First-principles data

Tl2O, sheet, parallel bilayer, Tl-on-O stacking by r²SCAN (remark: doubtful) → height difference Δz between the highest and lowest atoms 9.621 Å, center-to-center interlayer distance 6.585 Å